DFT results

BEEF-vdW predicts that CoFe₄Ge₂ (No. 166) has a net magnetic moment μ of 1.2 μ_B/atom.
vdW-DF-cx predicts that cubic Sr2NiWO6 (Fm-3m) has a net magnetic moment μ of 0.2 μ_B/atom.